DFT results

Compound; Space group; Functional; Density [g/cm³]; States at Fermi level [per eV per atom]
ScCrC2; #194; LDA; 5.13; 0.44